Computed values

Compound & Space group & Theory & Result \\
\hline
YbAl2S4 & Cccm & DFT-r2SCAN & elastic stiffness constant C11 150 GPa; elastic stiffness constant C12 22.9 GPa; elastic stiffness constant C13 24.0 GPa; elastic stiffness constant C22 72.2 GPa; elastic stiffness constant C23 20.4 GPa; elastic stiffness constant C33 78.2 GPa \\
BaYBr5 & C2/c & r2SCAN+rVV10 & E_hull 85 meV per atom; energy of cohesion 4.22 eV/atom; theoretical density 4.26 g/cm3 \\